Computed values

PET-OMat-S (machine-learned potential) run on rhombohedral Al₂Ga₂As₃Sb (R3m) finished: K0 = 57 GPa